Calculated properties

formula	symmetry	functional	calculated direct gap Eg,dir [eV]	experiment
arsenic telluride	C2/m, no. 12	LDA	0.418	band gap 1.0 eV (monoclinic, 0 K)